Within rev-vdW-DF2, the reaction Zr(CH3NCH2)(N(CH3)2)3* → Zr(N(CH3)2)3* + CH3NCH2* on Si-terminated ZrSi2(021) (axes c < a < b) is found to have a Zr-N distance in the transition state (breaking bond) of 2.71 Å, a magnitude of the transition state's imaginary frequency (rigid slab) of 130 cm-1, a net Bader charge on the adsorbate in the transition state of -0.75 e and a zero-point correction to the forward barrier of -0.04 eV.